DFT results

crystal, symmetry, system, functional, ΔHf [eV/atom], expt.
Ge2Se3Cl2, Cm, -, r2SCAN, -0.58, -
BaMgPb, "P4/nmm, tetragonal", -, r²SCAN+rVV10, -0.65, -
NaSn2Br5, "P21/m, monoclinic", -, r²SCAN+rVV10, -1.03, -
ScF3, "Pnma, orthorhombic", -, r2SCAN, -4.22, "ScF3 (Pm-3m): formation enthalpy = -396 kcal/mol, or -4.29 eV/atom (298 K)"
Li7BeB, "P-6m2, hexagonal", -, r2SCAN, 0.11, -
Mg4In3N, "P-3m1, trigonal", -, r2SCAN, -0.34, -
Sc2BeHg, "Fm-3m, cubic", -, PBEsol, -0.22, -
PdCl2, "Pnnm, orthorhombic", -, PBE, -0.52, PdCl2 (phase not stated): formation enthalpy = -40.5 kcal/mol (298 K)
BaAu2H4, "P6/mmm, hexagonal", -, r2SCAN, -0.34, -
SnO, "P21/c, monoclinic", -, r²SCAN+rVV10, -1.41, "SnO (P4/nmm): formation enthalpy = -285.8 kJ/mol, or -1.481 eV/atom (298 K)"
α-Na3SbS4, -, -, r2SCAN, -0.94, -
CaCdS2, "P4/mmm, tetragonal", -, HSE06, -1.46, -
Ca2Pd2Zn, Immm, -, PBEsol, -0.67, -
HfSe2, "R3m, rhombohedral", no spin, r²SCAN+rVV10, -1.35, -
LaAuAl4Si2, "R-3m, rhombohedral", -, r2SCAN, -0.48, -
ordered Sn0.5Ge0.5Te, "P21/m, monoclinic", -, r²SCAN+rVV10, -0.13, -
Mo2PoO8, "P-3m1, trigonal", -, r²SCAN+D4, -1.80, -
NaScAl6, "Fm-3m, cubic", -, PBEsol, -0.15, -
Y3NiIn3Ga2, "P-62m, hexagonal", -, r2SCAN, -0.70, -
CaCu4Al, Cmmm, -, BEEF-vdW, -0.22, -
NaMoN2, P63/mmc, -, PBE, -0.34, -
BaCu4As2, "R-3m, rhombohedral", -, r²SCAN+rVV10, -0.41, -
PaOS, "P4/nmm, tetragonal", -, r2SCAN, -2.96, -
Sr2H3I, "P-3m1, trigonal", -, r2SCAN, -1.01, -